Simulation summary

| Formula | Space group | System | Method | Result |
|---|---|---|---|---|
| Zr2AlN | P63/mmc | - | G0W0@r2SCAN | lifetime of electrons at 2 eV by G0W0 7.6 fs; inelastic mean free path of electrons at 2 eV by G0W0 3.1 nm; inelastic mean free path of electrons at 5 eV by G0W0 0.6 nm; lifetime of holes at 2 eV by G0W0 5.5 fs; inelastic mean free path of holes at 2 eV by G0W0 1.82 nm |
| Y₂InSn₃ | Amm2 | start: r²SCAN | G0W0@r2SCAN | lifetime of electrons at 2 eV by G0W0 10.1 fs; inelastic mean free path of electrons at 2 eV by G0W0 5.4 nm; lifetime of holes at 2 eV by G0W0 5.9 fs; inelastic mean free path of holes at 2 eV by G0W0 3.1 nm; inelastic mean free path of electrons at 5 eV by G0W0 0.9 nm |
| ThTc₂Al₁₀ | Cmcm | - | G0W0@r2SCAN | lifetime of electrons at 2 eV by G0W0 10.3 fs; inelastic mean free path of electrons at 2 eV by G0W0 2.0 nm; inelastic mean free path of electrons at 5 eV by G0W0 0.6 nm; lifetime of holes at 2 eV by G0W0 5.9 fs; inelastic mean free path of holes at 2 eV by G0W0 1.36 nm |
| Pd4Cu | I4/mmm | - | G0W0@r2SCAN | lifetime of electrons at 2 eV by G0W0 7.4 fs; inelastic mean free path of electrons at 2 eV by G0W0 8.6 nm; inelastic mean free path of electrons at 5 eV by G0W0 2.8 nm; lifetime of holes at 2 eV by G0W0 1.7 fs; inelastic mean free path of holes at 2 eV by G0W0 0.5 nm |
| Sc2InS | R-3m | - | G0W0@r2SCAN | lifetime of electrons at 2 eV by G0W0 4.88 fs; inelastic mean free path of electrons at 2 eV by G0W0 1.3 nm; inelastic mean free path of electrons at 5 eV by G0W0 0.6 nm; lifetime of holes at 2 eV by G0W0 3.8 fs; inelastic mean free path of holes at 2 eV by G0W0 1.7 nm |
| Nb₃Pd | Cmmm | start: r²SCAN | G0W0@r2SCAN | lifetime of electrons at 2 eV by G0W0 8.3 fs; inelastic mean free path of electrons at 2 eV by G0W0 4.6 nm; lifetime of holes at 2 eV by G0W0 4.5 fs; inelastic mean free path of holes at 2 eV by G0W0 1.3 nm; inelastic mean free path of electrons at 5 eV by G0W0 1.0 nm |
| Ta₃GeC₂ | P6₃/mmc | - | G0W0@r2SCAN | lifetime of electrons at 2 eV by G0W0 9.2 fs; inelastic mean free path of electrons at 2 eV by G0W0 4.0 nm; inelastic mean free path of electrons at 5 eV by G0W0 0.8 nm; lifetime of holes at 2 eV by G0W0 8.7 fs; inelastic mean free path of holes at 2 eV by G0W0 4.94 nm |
| Sc5Ru | Cmmm | start: r²SCAN | G0W0@r2SCAN | lifetime of electrons at 2 eV by G0W0 2.9 fs; inelastic mean free path of electrons at 2 eV by G0W0 0.5 nm; lifetime of holes at 2 eV by G0W0 3.5 fs; inelastic mean free path of holes at 2 eV by G0W0 0.5 nm; inelastic mean free path of electrons at 5 eV by G0W0 0.257 nm |
| ZrSi2-type HfSi₂ | - | - | G0W0@r2SCAN | lifetime of electrons at 2 eV by G0W0 15.3 fs; inelastic mean free path of electrons at 2 eV by G0W0 8.8 nm; inelastic mean free path of electrons at 5 eV by G0W0 1.6 nm; lifetime of holes at 2 eV by G0W0 18.7 fs; inelastic mean free path of holes at 2 eV by G0W0 10.6 nm |
| Ti3WC4 | R-3m | - | G0W0@r2SCAN | lifetime of electrons at 2 eV by G0W0 9.7 fs; inelastic mean free path of electrons at 2 eV by G0W0 2.89 nm; inelastic mean free path of electrons at 5 eV by G0W0 1.2 nm; lifetime of holes at 2 eV by G0W0 16.3 fs; inelastic mean free path of holes at 2 eV by G0W0 8.6 nm |
| Mo₂InN | P6₃/mmc | - | G0W0@r2SCAN | lifetime of electrons at 2 eV by G0W0 5.2 fs; inelastic mean free path of electrons at 2 eV by G0W0 1.6 nm; inelastic mean free path of electrons at 5 eV by G0W0 0.9 nm; lifetime of holes at 2 eV by G0W0 5.8 fs; inelastic mean free path of holes at 2 eV by G0W0 2.2 nm |
| Ta₂Si | I4/mcm | - | G0W0@r2SCAN | lifetime of electrons at 2 eV by G0W0 7.1 fs; inelastic mean free path of electrons at 2 eV by G0W0 3.9 nm; inelastic mean free path of electrons at 5 eV by G0W0 0.6 nm; lifetime of holes at 2 eV by G0W0 7.3 fs; inelastic mean free path of holes at 2 eV by G0W0 2.1 nm |
| HfReSi | P-62m | - | G0W0@r2SCAN | lifetime of electrons at 2 eV by G0W0 14.2 fs; inelastic mean free path of electrons at 2 eV by G0W0 3.2 nm; inelastic mean free path of electrons at 5 eV by G0W0 1.3 nm; lifetime of holes at 2 eV by G0W0 8.0 fs; inelastic mean free path of holes at 2 eV by G0W0 1.7 nm |
| A15 Nb₃Bi | - | - | G0W0@r2SCAN | lifetime of electrons at 2 eV by G0W0 12.1 fs; inelastic mean free path of electrons at 2 eV by G0W0 5.1 nm; inelastic mean free path of electrons at 5 eV by G0W0 0.5 nm; lifetime of holes at 2 eV by G0W0 5.1 fs; inelastic mean free path of holes at 2 eV by G0W0 1.26 nm |
| KIn₄ | I4/mmm | - | G0W0@r2SCAN | lifetime of electrons at 2 eV by G0W0 12.2 fs; inelastic mean free path of electrons at 2 eV by G0W0 8.9 nm; inelastic mean free path of electrons at 5 eV by G0W0 2.2 nm; lifetime of holes at 2 eV by G0W0 5.3 fs; inelastic mean free path of holes at 2 eV by G0W0 4.0 nm |
| Sc₂Si₃ | Fdd2 | - | G0W0@r2SCAN | lifetime of electrons at 2 eV by G0W0 8.5 fs; inelastic mean free path of electrons at 2 eV by G0W0 2.5 nm; inelastic mean free path of electrons at 5 eV by G0W0 0.35 nm; lifetime of holes at 2 eV by G0W0 7.7 fs; inelastic mean free path of holes at 2 eV by G0W0 2.6 nm |